Computed values

HSE06 run on B5N4As (space group Imm2), Al substituting for B (next to 3 N), 1 in 25 (remark: doubtful: the cell isn't fully relaxed) finished: electronic DOS in a window of about ±0.4 eV centered on the Fermi energy = 0.004 states/eV per atom
SG4 run on Nb3V4Sn2(11-20) (space group P-3m1), 9.0 Å film finished: workfunction = 4.22 eV
PBEsol run on GaAl2BP4 (space group P3m1), (11-20) surface, 7.4 Å film finished: E_vac − E_CBM = 4.04 eV
r2SCAN run on TaW2Mo5 (space group I4/mmm) finished: a-axis lattice constant = 6.341 angstrom, unit-cell edge length c = 6.337 angstrom, ρ = 13.40 g/cc, ⟨dNN⟩ = 2.745 angstrom, Ta–neighbour distance averaged over the 8 closest atoms = 2.745 angstrom
PBEsol run on TiV3Ru2Si4 (space group Amm2) finished: electronic DOS in a window of about ±0.4 eV centered on the Fermi energy = 0.993 states/eV per atom
HSE06 run on GeSiC3 (space group Cm), neutral Ge antisite on the Si site (Ge_Si), 50-atom cell, from the pure elements (remark: doubtful: it includes the strain energy of another functional's geometry) finished: E_form = 1.40 eV
PBEsol run on Ta3AlC2 MAX phase, Mg-on-Al substitution (Mg_Al), 25% Mg finished: electronic DOS in a window of about ±0.4 eV centered on the Fermi energy = 0.291 states/eV per atom
r2SCAN run on Ge3C, (11-20) thin film, about 7 Å thick ({110} on the underlying cubic axes), with Si for the outermost Ge finished: calculated band gap Eg = 0.00 eV